{"compound": "AlH2 on the mixed aluminum/rhodium-terminated RhAl (110) surface", "method": "rev-vdW-DF2", "shortest adsorbate-to-substrate Al–Rh bond distance [Å]": 2.41, "nearest-neighbor distance from adsorbate Al to surface Al [Å]": 2.93, "shortest adsorbate-to-substrate H–Rh bond distance [Å]": 1.65, "maximum Al–H bond distance in the adsorbate [Å]": 2.02}